Simulation summary

compound  symmetry  case  method  remark  substitution energy [eV]
Nb4Al3  Cmmm  Sn substituting for Al, 1 in 12  PET-OMAD-S (machine-learned potential)  -  0.9
cubic ZrV₂O₇  Pa3̄, no. 205  Ir_Zr defect, 1 of 4 replaced  DFT (PBEsol)  -  8.8
Zr2TiGeO8  P2  Bi substituting for Ge, 1 in 4  SOGGA  doubtful: it includes the strain energy of another functional's geometry  2.7
rhombohedral Ga₃AlN₃P  R3m, no. 160  As_N defect, 1 of 12 replaced  r2SCAN meta-GGA  -  1.3
monoclinic Na₂MnSnO₄  P2/m, no. 10  Al_Mn defect, 1 of 4 replaced  vdW-DF-cx  doubtful: it includes the strain energy of another functional's geometry  -2.8
trigonal In₆N₄PAs  P3m1, no. 156  C_N defect (site 3 of 4), 1 of 12 replaced  DFT (PBEsol)  -  2.2
hexagonal Ba₂SrCl₆  P6̄2m, no. 189  I_Cl defect (12-fold site), 1 of 36 replaced  r2SCAN+D3(BJ)-ATM  doubtful: it includes the strain energy of another functional's geometry  1.7
zinc-blende GaP  F-43m  Cr substituting for Ga, 1 in 27  r2SCAN meta-GGA  doubtful  1.3
Sr2CoO2Br2  I4/mmm  N substituting for O, 1 in 10  rVV10  -  3.3
triclinic SnPt₄S₁₀  P1̄, no. 2  Rh_Pt defect (site 2 of 2), 1 of 8 replaced  r2SCAN+rVV10  -  0.2
hexagonal Zr₂Se  P6₃/mmc, no. 194  Te_Se defect, 1 of 8 replaced  r2SCAN+D3(BJ)-ATM  -  1.4
orthorhombic Pb₆S₅Se  Pmmm, no. 47  P_S defect (site 3 of 3), 1 of 10 replaced  DFT-LDA  doubtful: it includes the strain energy of another functional's geometry  1.8
tetragonal ZrNi₅As  P4/mmm, no. 123  Ga_As defect, 1 of 4 replaced  r2SCAN meta-GGA  -  0.2
orthorhombic Hg₃ZnS₂Se₂  Cmm2, no. 35  Bi_Zn defect, 1 of 4 replaced  AM05  doubtful: it includes the strain energy of another functional's geometry  1.7
α-As₂Se₃  -  S_Se defect (site 1 of 3), 1 of 24 replaced  optPBE-vdW  -  -0.2
tetragonal YFeSi  P4/nmm, no. 129  La_Y defect, 1 of 8 replaced  SevenNet-0 (machine-learned potential)  -  0.2
tetragonal Cu₂ZnSnS₄  I4̄2m, no. 121  Ti_Sn defect, 1 of 5 replaced  r2SCAN meta-GGA  -  -2.7
monoclinic Ag₄CdGe₂S₇  Cc, no. 9  B_Ge defect (site 2 of 2), 1 of 4 replaced  DFT (PBEsol)  -  0.6
monoclinic La₂Sn₅  P2/m, no. 10  K_La defect (12-fold site), 1 of 8 replaced  vdW-DF2  doubtful: it includes the strain energy of another functional's geometry  1.4
monoclinic LiInP₂O₇  P2₁, no. 4  Na_Li defect, 1 of 6 replaced  r2SCAN+D4  doubtful: the cell isn't fully relaxed  0.3
tetragonal Ga₂Se₂Te  I4₁md, no. 109  Br_Se defect, 1 of 16 replaced  OFR2  doubtful: it includes the strain energy of another functional's geometry  1.2
La2Cu2O5  Pbam  Nb substituting for La, 1 in 8  TM  doubtful: it includes the strain energy of another functional's geometry  2.7
monoclinic Y₅ZrN₆  C2/m, no. 12  B_N defect (site 1 of 2), 1 of 18 replaced  HSE06 hybrid DFT  -  4.6
rhombohedral InBiTe₂  R3m, no. 160  Hg_In defect, 1 of 7 replaced  r2SCAN meta-GGA  -  0.6
monoclinic Au₃Ag₄In₅  Cm, no. 8  Cd_In defect (next to 4 Ag, 2 Au and 3 In), 1 of 15 replaced  DFT (PBEsol)  -  0.0
tetragonal HfZr₄C₂N₃  I4mm, no. 107  Ti_Zr defect (site 3 of 4), 1 of 20 replaced  r2SCAN meta-GGA  -  0.3
monoclinic CaV₄O₁₀  Pm, no. 6  Ti_V defect (site 2 of 4), 1 of 8 replaced  HSE06 hybrid DFT  doubtful: it includes the strain energy of another functional's geometry  -0.6
V5S4  I4/m  Sb substituting for V (12-fold site), 1 in 15  AM05  doubtful: it includes the strain energy of another functional's geometry  4.2
ScPt2Ag  I4/mmm  Ta substituting for Sc, 1 in 8  SCAN+rVV10  doubtful: it includes the strain energy of another functional's geometry  1.3
body-centered cubic V  -  Pd_V defect, 1 of 32 replaced  r2SCAN meta-GGA  -  -1.0
HgZnSTe  P2  Bi substituting for Te (next to 1 Hg and 3 Zn), 1 in 6  r2SCAN+D3(BJ)  -  1.7
trigonal SnGe₄Si  P3m1, no. 156  Bi_Ge defect (next to 1 Si and 3 Sn), 1 of 16 replaced  SevenNet-l3i5 (machine-learned potential)  -  1.0